DFT results

When an N atom (in a molecule with no bond to the surface; bonded to H and 2 C; accepting an H bond from O) of intact adsorbed HNMe2 on am-SiO$_{2}$ with a surface OH concentration of 4.1 per nm² (coverage 0.69 per nm²) is calculated with PBEsol ΔSCF on r2SCAN+rVV10 geometries (remark: its lab check passed, but had no case like this; one small patch, and a learned potential made the glass; the surface is metastable, as it has a lower form; at best metastable, as a reacted form is lower), the core-level N 1s binding energy (from the vacuum level of the adsorbate-free surface, calibrated to one measured line) is 405.94 eV.
When an N atom (in C2H7AlN; bonded to 2 H and Al; accepting 3 H bonds from N) of the adsorbed product of the step N-AlEt2* + NH3 → N-AlEt(NH2)* + C2H6 (earlier: AlEt3 monomer binds at N-H and loses Et as C2H6) on Si$_{3}$N$_{4}$(0001) (β phase, NH$_{2}$: 6.0 nm⁻², NH: 6.0 nm⁻²) (coverage 0.67 per nm²) is calculated with HSE06 ΔSCF on r2SCAN+rVV10 geometries (remark: its lab check passed, but had no case like this; the product may have lower forms), the core-level N 1s binding energy (from the vacuum level of the adsorbate-free surface, calibrated to one measured line) is 401.70 eV and the core-level N 1s binding-energy shift (relative to the substrate's own line) is 1.27 eV.